First-principles data

| Compound | Space group | Case | Theory | Remark | Result |
|---|---|---|---|---|---|
| In6GaTe4Se3 | Cm | neutral Se-on-Te antisite (site 2 of 4), supercell of 42 atoms | LAK | - | electronic density of states near the Fermi level (within about 0.4 eV) 0.344 states/eV per atom |
| Ba2CaRuO6 | I4/m | - | SOGGA | not the ground state | electronic density of states near the Fermi level (within about 0.4 eV) 0.414 states/eV per atom; degree of spin polarisation around E_F 57.67 %; largest on-site spin moment 1.169 μB |
| germanium diiodide (GeI2) | P63mc | 2D slab, 4L | rev-vdW-DF2 | doubtful | EA 3.7 eV |
| Cs2RuF2IBr3 | Fmm2 | - | DFT-PBEsol | - | heat of formation -1.5 eV per atom |